Simulation summary

Task: estimate the r2SCAN result for Sr2CaPt4Ga3 in P-4m2.
Answer: mean atomic volume 21 Å³/atom

Task: estimate the r2SCAN result for rhombohedral Li<sub>6</sub>SeO<sub>6</sub> in R-3.
Answer: mean atomic volume 9 Å³/atom

Q: What does r2SCAN give for Ba2EuIrO6 in C2/m?
A: The mean atomic volume is 15 Å³/atom.

Task: estimate the r2SCAN result for LiCuIn2S4 in I-4.
Answer: mean atomic volume 22 Å³/atom

Task: estimate the r2SCAN result for orthorhombic SrPt<sub>3</sub>Al<sub>5</sub> in Cmcm.
Answer: mean atomic volume 19 Å³/atom

Q: What does r2SCAN+rVV10 give for rhombohedral Ag<sub>2</sub>TcBr<sub>6</sub> in R-3?
A: The mean atomic volume is 27 Å³/atom.

Task: estimate the r2SCAN result for LaYF6 in P42/m.
Answer: mean atomic volume 15 Å³/atom

Q: What does r2SCAN+rVV10 give for monoclinic Tl<sub>3</sub>PaV<sub>2</sub>Te<sub>6</sub> in C2/m?
A: The mean atomic volume is 31 Å³/atom.

Q: What does r2SCAN give for Ca2AgIn in Pmma?
A: The mean atomic volume is 27 Å³/atom.

Task: estimate the r2SCAN result for orthorhombic FeNi<sub>2</sub>Au in Pmmm.
Answer: mean atomic volume 13 Å³/atom

Q: What does r2SCAN give for orthorhombic Cu<sub>6</sub>InAl<sub>6</sub> in Immm?
A: The mean atomic volume is 14 Å³/atom.

Q: What does r2SCAN+rVV10 give for Y6InSi2Te3 in C2/m?
A: The mean atomic volume is 28 Å³/atom.

Task: estimate the r2SCAN+rVV10 result for Nb4OTe9I4 in C2/c.
Answer: mean atomic volume 33 Å³/atom

Q: What does r2SCAN give for tetragonal TaV<sub>2</sub>Co<sub>5</sub> in I4/mmm?
A: The mean atomic volume is 12 Å³/atom.

Q: What does r2SCAN give for orthorhombic BaSrCuSi<sub>3</sub> in Fmmm?
A: The mean atomic volume is 24 Å³/atom.

Q: What does r2SCAN give for monoclinic V<sub>4</sub>Rh<sub>3</sub>Ir<sub>2</sub> in C2/m?
A: The mean atomic volume is 14 Å³/atom.